orthorhombic Cu3 Ga1 Rb2 Te4 (C222, No. 21) by HSEsol => calculated E_gap 1.14 eV
monoclinic erbium(III) chloride (ErCl3) (C2/m, No. 12) by HSE06 hybrid DFT (remark: 4f levels left out) => calculated E_gap 5.97 eV
tetragonal Cu2 Fe1 I4 (I-42m, No. 121) by r²SCAN+U => calculated E_gap 1.49 eV
orthorhombic Al1 Rh1 Se3 (Pna21, No. 33) by HSE06 hybrid DFT => calculated E_gap 1.06 eV
TlCrMo2O8 (Pnma) by r²SCAN+U => calculated E_gap 2.83 eV
tetragonal Li4 Lu3 O8 Y1 (P-4m2, No. 115) by DD-r²SCANH with spin-orbit coupling => calculated E_gap 7.21 eV
Ba(N3)Cl (P21/m) by HSE06 hybrid DFT => calculated E_gap 5.41 eV
CuCo4FeS6 (C222) by r2SCAN meta-GGA => calculated E_gap 0.50 eV